Calculated properties

compound; symmetry; system; method; computed electronic band gap [eV]
trigonal Hf2SnS4Se2; P-3m1, trigonal; shear strain of +3.6% between the [0001] and [1-100] directions; DD-r²SCANH; 1.5